[ωB97M-V//r²SCAN+rVV10] methyl-terminated amorphous SiO2 with residual OH (2.8 Si-CH3 and 1.4 OH per nm²), a model of SiOCH, reaction O-H* + Ge2H6 → O-GeH3* + GeH4, 1.45 nm² cell (remark: not checked against measurements; one patch of a glass that a learned potential made; the slab may have a lower form): reaction energy from the separated reactants to the adsorbed products = -0.50 eV, reaction energy from the separated reactants to the separated products = -0.13 eV, desorption energy of the gaseous by-product = 0.37 eV
[RPBE//rev-vdW-DF2] dissociation of adsorbed IrH(PF3)2 into adsorbed Ir(PF3)2 and H on the Al/Ir-terminated IrAl(110) surface (remark: this method puts whole depositions too far uphill): ΔE_rxn (species adsorbed separately) = -0.14 eV
[PBEsol on rescaled r²SCAN geometries] RuAl [Pm-3m], free-standing 0.63 nm thick (110) film, 3 atomic layers, with 7.9 Cl atoms/nm² adsorbed in an ordered layer on the top face (remark: this method missed its lab check on elements' work functions): (Φ_top + Φ_bottom)/2 = 4.70 eV
[ωB97M-V//r²SCAN+rVV10] non-crystalline Al2O3 with 7.2 surface OH groups per square nanometer, bis(ethylcyclopentadienyl)ruthenium adsorbed on a full inhibitor layer of butylphosphonic acid (bound by BuPO3H2 + OH* → PC4H10O3* + H2O; 5.4 per nm²), less one molecule per cell,, 1.11 nm² cell (remark: not checked against measurements; one patch of a glass that a learned potential made; the reference layer relaxed to a lower form; the slab has a lower form): ΔE_ads for the molecularly adsorbed state (negative = stable) = -1.03 eV